| Crystal | Space group | System | Functional | Remark | Result |
|---|---|---|---|---|---|
| iPrOH adsorbed on fluorinated β-Ga2O3(010), with 2.9 terminal F and 8.7 bridging F per nm² | - | coverage 0.73 per nm², intact | r²SCAN+rVV10 | not checked against measurements; the surface is metastable, as it has a lower form; a bond of the surface opens | adsorption energy (negative if bound) -2.03 eV |
| amorphous Ta2O5 with 4.7 OH/nm² | - | reaction O-H* + Ti(NMe2)4 → O-Ti(NMe2)3* + HNMe2 (first ligand exchange), 1.27 nm² cell | RPBE//r²SCAN+rVV10 | r2SCAN+rVV10 missed its lab check on barriers; no saddle was found; one patch of a glass that a learned potential made; the barrier from the intact adsorbed state is unknown | overall barrier (largest rise from any state to a later one, desorption included) 0.00 eV |
| CoAl intermetallic | Pm-3m, #221 | unsupported (110) film with a thickness of 4.99 nm, made, 25 atomic layers, 300 K, current along [1-10] | PBEsol | not checked against measurements | ballistic conductance per width 24.5 G₀/nm; ballistic conductance per cross-sectional area 0.380 ×10¹⁵ S/m²; ratio to the bulk's ballistic conductance per area 0.871; ratio to the bulk's conductivity (at the same constant relaxation time) 0.741 |
| Rh(211): SiH3OC(CF3)(CHC(CF3)(O))* -> SiH2OC(CF3)(CHC(CF3)(O))* + H* | - | - | RPBE//rev-vdW-DF2 | a much lower path may exist; it probably has a faster way to split; no saddle was found on the path; further bonds break past the saddle | energy of the proposed path's top above the adsorbed reactant 0.68 eV; energy of the proposed path's top relative to the gas-phase reactant 0.22 eV |